Formula	Space group	Case	Method	Distance from the Ar atom to its nearest neighbour, Zn (charge +2) [Å]
zinc-blende ZnSe	F$\bar{4}$3m	interstitial argon atom (Ar$_{\mathrm{i}}$)	HSE06 hybrid DFT	2.57